Simulation summary

- AlLaGe (space group P-6m2, no. 187): r²SCAN electrons per atom (filled shells, La 5d) 2.3, band centre from the Fermi level (filled shells, La 5d) -2.20 eV, electrons per atom (filled shells, La 4f) 0.1, band centre from the Fermi level (filled shells, La 4f) -1.96 eV, electrons per atom (filled shells, Al 3p) 2.0, band centre from the Fermi level (filled shells, Al 3p) -3.56 eV
- RuZr6Ge2 (space group P-62m, no. 189): r²SCAN interband ε2 (3 eV) 15, interband ε2 (5 eV) 11
- In3Zr2Y4N3 (space group C2/c, no. 15): r²SCAN electrons per atom (filled shells, Y 4d) 1.8, band centre from the Fermi level (filled shells, Y 4d) -2.30 eV, electrons per atom (filled shells, Zr 4d) 2.6, band centre from the Fermi level (filled shells, Zr 4d) -2.36 eV, electrons per atom (filled shells, In 5s) 1.2, band centre from the Fermi level (filled shells, In 5s) -5.25 eV
- SnCaSr2S4 (space group P2/m, no. 10): r2SCAN+rVV10 volume 26 Å³ per atom
- PtPdNb2 (space group Cmmm, no. 65): r²SCAN volume 16 Å³ per atom
- C15H13N3O4 (space group P2_1, no. 4): r2SCAN+rVV10 formation energy -0.1 eV per atom
- Pt4Mn3Nb2 (space group C2/m, no. 12): r²SCAN plasma frequency 2.44 eV, rms Fermi velocity 2.48 ×10⁵ m/s, resistivity times mean free path 22.9 ×10⁻¹⁶ Ω m², lowest plasma frequency 1.80 eV, highest plasma frequency 3.06 eV, resistivity times mean free path along best axis 14.5 ×10⁻¹⁶ Ω m²
- GaH2P3O10 (space group P21/c): r²SCAN nearest neighbours (H–O) 0.98 Å, nearest neighbours (P–O) 1.49 Å, nearest neighbours (Ga–O) 1.90 Å
- Mn2Gd2O7 (space group Fd-3m, no. 227): r2SCAN+U electron density of states mass 0.87 m_e, effective density of conduction states at 300 K 2e+19 per cm³, distance to the next conduction band of its spin 0.00 eV, distance to the conduction bottom of the other spin 1.50 eV, hole mass 1.8 m_e, hole density of states mass 3.3 m_e
- In3Cu2RhMg3 (space group P-62m, no. 189): r²SCAN field gradient Vzz (Mg) -1.12 ×10²¹ V/m², field gradient's asymmetry (Mg) 0.90, quadrupole coupling size (Mg) 5.38 MHz, highest NQR line (Mg) 1.45 MHz, field gradient Vzz (Cu) 0.65 ×10²¹ V/m², field gradient's asymmetry (Cu) 0.00
- C14H10N2O9Zn (space group C2/c): r2SCAN+rVV10 electron mass (at 19° from a) 2.0 m_e, electron mass (at 19° from the normal to the ab plane) 7.6 m_e, electron mass (along b) 19 m_e
- RhGaPdO6 (space group P4_2nm, no. 102): r²SCAN bulk over shear modulus 2.48, longitudinal sound speed 7.27 km/s, transverse sound speed 3.73 km/s, mean sound speed 4.17 km/s, Debye temperature 570 K, minimum lattice thermal conductivity 1.7 W/(m K)